Simulation summary

Formula	Space group	System	Method	Result	experiment
NiAs-type MoN	P63/mmc	+1.5% uniaxial strain along [1-100], other dimensions held	GGA-PBEsol	density of states within about 0.2 eV of the Fermi level 0.473 states/eV per atom; mean Fermi velocity 6.856 10⁵ m/s; energy relative to the unstrained cell 3.822 meV/atom; uniaxial stress, positive in tension 8.732 GPa	-
Cu₂IP	R3̄m, no. 166	-	TPSS	density of states within about 0.2 eV of the Fermi level 0.532 states/eV per atom; mean Fermi velocity 6.525 10⁵ m/s	-
Ti	P6/mmm	+1.6% biaxial strain in the (11-20) plane	GGA-PBEsol	density of states within about 0.2 eV of the Fermi level 0.995 states/eV per atom; energy relative to the unstrained cell 5.939 meV/atom; mean in-plane stress, positive in tension 3.632 GPa	-
ordered Sn₀.₅Ge₀.₅Pb₂	P3m1, no. 156	-	GGA-PBEsol	density of states within about 0.2 eV of the Fermi level 0.233 states/eV per atom	-
cubic perovskite barium ruthenate	-	shear strain of +1.5% between the [110] and [001] directions	GGA-PBEsol	density of states within about 0.2 eV of the Fermi level 0.677 states/eV per atom; spin polarisation near the Fermi level 3.70 %; largest spin moment on one atom 0.648 μB; energy relative to the unstrained cell 0.821 meV/atom; shear stress 1.389 GPa	-
AsClTa	R3m, no. 160	P = 1 GPa	optB88-vdW	density of states within about 0.2 eV of the Fermi level 0.453 states/eV per atom	-
PtAu	R-3m	-	RPBE	density of states within about 0.2 eV of the Fermi level 0.600 states/eV per atom; mean Fermi velocity 6.254 10⁵ m/s; shear modulus (Hill average) 46.36 GPa; Young's modulus (Hill average) 128.1 GPa; elastic constant C11 276.0 GPa; elastic constant C12 140.5 GPa	-
FPSn	P6̄m2, no. 187	-	r2SCAN meta-GGA	density of states within about 0.2 eV of the Fermi level 0.247 states/eV per atom; mean Fermi velocity 9.678 10⁵ m/s	-
Heusler AuCuZn₂	Fm3̄m, no. 225	-2% uniaxial strain parallel to [111]	GGA-PBE	density of states within about 0.2 eV of the Fermi level 0.242 states/eV per atom; mean Fermi velocity 13.67 10⁵ m/s	-
CoGePd₅Si₂	Amm2, no. 38	-3% axial strain along [100] at fixed cross-section	GGA-PBEsol	density of states within about 0.2 eV of the Fermi level 0.439 states/eV per atom; energy relative to the unstrained cell 8.851 meV/atom; uniaxial stress, positive in tension -6.916 GPa	-
FeNi₃	Cmmm, no. 65	-	GGA-PBEsol	density of states within about 0.2 eV of the Fermi level 1.058 states/eV per atom; mean Fermi velocity 2.750 10⁵ m/s; spin polarisation near the Fermi level -69.20 %; largest spin moment on one atom 2.632 μB; Drude plasma energy (mean over directions) 6.150 eV; resistivity times mean free path, ρλ (mean over directions) 6.414 10⁻¹⁶ Ω m²	FeNi3 (Cu3Au type (L1_2), Pm-3m): ordered moment = 2.97 μB (for Fe, 298 K, neutron diffraction and magnetization)
AsGaInSb	P3m1, no. 156	-	PBEsol+D3(BJ)	density of states within about 0.2 eV of the Fermi level 0.118 states/eV per atom	-
BiKLaO₆Zr	F4̄3m, no. 216	-	GGA-PBE	density of states within about 0.2 eV of the Fermi level 0.219 states/eV per atom	-
MnSiF₆ (manganese fluorosilicate)	P4/mmm, no. 123	-	DFT-LDA	density of states within about 0.2 eV of the Fermi level 0.096 states/eV per atom; spin polarisation near the Fermi level 34.39 %; largest spin moment on one atom 4.501 μB	-
Nb2S3Se	-	sheet	GFN1-xTB (tight binding)	density of states within about 0.2 eV of the Fermi level 1.342 states/eV per atom; mean in-plane Young's modulus of the sheet 44.62 N/m	-
ordered Zr₀.₅Ti₀.₅Ge	Amm2, no. 38	(001)-plane biaxial strain: +1%	AM05	density of states within about 0.2 eV of the Fermi level 0.450 states/eV per atom	-
CuPt	Pm3̄m, no. 221	-	GGA-PBEsol	density of states within about 0.2 eV of the Fermi level 1.046 states/eV per atom; mean Fermi velocity 3.063 10⁵ m/s; energy relative to the Amm2 structure -167.1 meV/atom	-
RuNi2Si6	P-3m1	-	PW91	density of states within about 0.2 eV of the Fermi level 0.270 states/eV per atom	-
AgCo₃	Pmmm, no. 47	cell parameters taken from FeCo₃	DFT-LDA	density of states within about 0.2 eV of the Fermi level 0.941 states/eV per atom; mean Fermi velocity 3.208 10⁵ m/s; spin polarisation near the Fermi level -71.70 %; largest spin moment on one atom 1.598 μB	-
Mo2Re2ZnAl	Cm	+1.2% biaxial strain in the (100) plane	revPBE	density of states within about 0.2 eV of the Fermi level 0.575 states/eV per atom	-
BAs	P63/mmc	-	PBEsol+SOC	density of states within about 0.2 eV of the Fermi level 0.304 states/eV per atom; mean Fermi velocity 11.28 10⁵ m/s	-
As₂BiCl₂V	P6̄m2, no. 187	-	GGA-PBEsol	density of states within about 0.2 eV of the Fermi level 0.797 states/eV per atom; spin polarisation near the Fermi level 58.27 %; largest spin moment on one atom 0.817 μB	-
Al₂BaIn₂	Imm2, no. 44	-	PBE+D3	density of states within about 0.2 eV of the Fermi level 0.267 states/eV per atom	-
orthorhombic PtSi	Pnma	-3% biaxial strain in the (001) plane	GGA-PBEsol	density of states within about 0.2 eV of the Fermi level 0.257 states/eV per atom; energy relative to the unstrained cell 25.51 meV/atom; mean in-plane stress, positive in tension -9.097 GPa	-
Al	Fm-3m	-	DFT-LDA	density of states within about 0.2 eV of the Fermi level 0.384 states/eV per atom; mean Fermi velocity 14.91 10⁵ m/s; shear modulus (Hill average) 34.40 GPa; Young's modulus (Hill average) 90.87 GPa; elastic constant C11 123.9 GPa; elastic constant C12 64.66 GPa	shear modulus = 26 GPa (typical value), Young's modulus = 70.6 GPa (fcc, 293 K), C11 = 107 GPa (single crystal, 300 K), C12 = 61 GPa (fcc, single crystal, 298 K)
fluorite-type cobalt disilicide	-	-	GGA-PBEsol	density of states within about 0.2 eV of the Fermi level 0.339 states/eV per atom; mean Fermi velocity 7.552 10⁵ m/s	-
ordered Zr₀.₂₅Ti₀.₇₅Si	Pm, no. 6	under biaxial strain of +1.5% in the (001) plane, other dimensions fixed	DFT-LDA	density of states within about 0.2 eV of the Fermi level 0.316 states/eV per atom	-
CCr₂N₂Ta	Amm2, no. 38	-	GGA-PBE	density of states within about 0.2 eV of the Fermi level 0.423 states/eV per atom; spin polarisation near the Fermi level 31.04 %; largest spin moment on one atom 0.383 μB	-
famatinite-type AsCu₃Se₄	-	+1.5% uniaxial strain parallel to [001]	GGA-PBE	density of states within about 0.2 eV of the Fermi level 0.355 states/eV per atom	-
In₂LaPd	Cmmm, no. 65	-	GGA-PBE	density of states within about 0.2 eV of the Fermi level 0.569 states/eV per atom	-
HfSTe	P3m1, no. 156	-2% uniaxial strain parallel to [112̄0]	AM05	density of states within about 0.2 eV of the Fermi level 0.254 states/eV per atom; mean Fermi velocity 4.271 10⁵ m/s	-
ordered Hf₀.₅Ti₀.₅Si₂	Amm2, no. 38	+1.5% axial strain along [100] at fixed cross-section	GGA-PBEsol	density of states within about 0.2 eV of the Fermi level 0.240 states/eV per atom; energy relative to the unstrained cell 2.850 meV/atom; uniaxial stress, positive in tension 4.403 GPa	-